With hybrid DFT (HSE06), we obtain for Ca2RuIrGaSi (Pmm2) a lowest optical phonon at the zone centre (negative if imaginary) of 131.7 cm⁻¹.